Formula; Case; Method; Remark; Electric displacement field in the film's middle [μC/cm²]
short-circuited Pd(111)/wurtzite Zn0.67Mg0.33O(0001)/Pd(111) capacitor; single-domain ordered-alloy slab with 8 cation planes, minority cations forming zigzag chains, fcc palladium strained to fit the slab, atomically abrupt interfaces; r2SCAN+rVV10; "not checked against measurements; sensitive to spin"; 83.3
MFM capacitor at 0 V (ferroelectric: tetragonal P4mm KNbO3 (001), both electrodes: V (001)); 16 cation planes thick, ending in NbO2 below and KO above, bcc V strained to fit the film, abrupt single-domain model, polarized away from the top interface; r2SCAN+rVV10; "not checked against measurements; the electrode is strained by up to 5.8%; sensitive to the k-mesh; carriers spilled into the film in r2SCAN+rVV10, so barriers and fields reflect a pinned band edge, not the interface"; 38.8